Within DFT-r2SCAN, rhombohedral nickel monosulfide is found to have a formation energy of -0.5 eV/atom. As measured, it has a formation enthalpy of -82 kJ/mol, or -0.425 eV/atom (millerite, 298.15 K).

Within r²SCAN+rVV10, tetragonal Cu4TiS4 (No. 121) is found to have a formation energy of -0.7 eV/atom.